Calculated properties

r2SCAN gives diffusion of the Si vacancy along the Σ5 (210)[001] symmetric tilt grain boundary in fluorite NiSi2 (remark: not checked against measurements) a defect segregation energy with respect to bulk NiSi2 (negative = bound) of 0.03 eV.